First-principles data

formula; method; remark; result
tetragonal tin dioxide (110) covered by tetragonal magnesium germanium phosphide (110); r2SCAN+rVV10 with HSE06 band edges; -; "valence offset (film less substrate) 2.23 eV; conduction offset (film less substrate) 1.46 eV"
R32 Ni3Se2(11-20) on I-42d ZnGeAs2(101); r2SCAN+rVV10; this method failed a lab check: work of separation; work of separation 2.06 J/m²
ZnSSe (Se fraction 0.6875)/germanium, (110) orientation, at the in-plane lattice constant of Ge; HSE06 + SOC; this method failed a lab check: barrier for electrons; electron barrier from the first layer into the second -0.0163 eV
C2/m As2Te3(001) on I-42m Cu2WS4(001); r2SCAN+rVV10; -; "work of separation 0.268 J/m²; shortest distance across 3.21 Å; interface dipole 0.00766 eV"
orthorhombic Y3Ge5(010) on a rhombohedral antimony triiodide (01-12) substrate; r2SCAN+rVV10; this method failed a lab check: work of separation; work of separation 1.12 J/m²
cubic HfRu(110) on an orthorhombic Ba2ZnAs2(010) substrate; r2SCAN+rVV10; -; "shortest distance across 2.64 Å; interface dipole 2.58 eV"
Fm-3m MgSe(100) on P-3m1 MgO2H2(0001); r2SCAN+rVV10; -; "work of separation 0.298 J/m²; shortest distance across 2.61 Å; interface dipole 0.314 eV"
cubic gold(111) on a rhombohedral barium orthovanadate (0001) substrate; r2SCAN+rVV10; this method failed a lab check: work of separation; work of separation 0.478 J/m²